Computed values

[harmonic transition-state theory on RPBE//rev-vdW-DF2] reaction Ru(tmm)(CO)3* → Ru(CO)3* + tmm* on Ru(0001) precovered with 7.5 H per nm², 1.59 nm² cell, tmm: trimethylenemethane (remark: DFT didn't follow the whole path; may be too fast, as any rise to the separated fragments isn't counted): log10 of the reaction probability per collision from the gas (300 °C, if the layer doesn't block it) = -4.2
[harmonic transition-state theory on RPBE//rev-vdW-DF2] loss of one H atom from adsorbed CH₃OH to the Mo(110) surface, leaving CH₃O* and H*, at a CH₂CHCH₂ precoverage of 2.7 per nm², in-plane cell area 1.12 nm² (remark: any barrier to entering the layer is left out): log10 of the reaction probability per collision from the gas (300 °C, if the layer doesn't block it) = -6.0
[harmonic transition-state theory on RPBE//rev-vdW-DF2] the reaction NH3* → NH2* + H* on Ir(111) precovered with 1.9 (EtCp) per nm², 1.61 nm² cell (remark: any barrier to entering the layer is left out): log10 of the reaction probability per collision from the gas (300 °C, if the layer doesn't block it) = -12.7
[harmonic transition-state theory on RPBE//rev-vdW-DF2] reaction Rh(C2H4)2(Cp)* → Rh(cyclo[CCHCHCHCH])(C2H4)2* + H* on Rh(211) precovered with 15.7 H per nm², in-plane cell area 1.78 nm² (remark: any barrier to entering the layer is left out; may be too fast, as any rise to the separated fragments isn't counted): log10 of the reaction probability per collision from the gas (300 °C, if the layer doesn't block it) = -15.5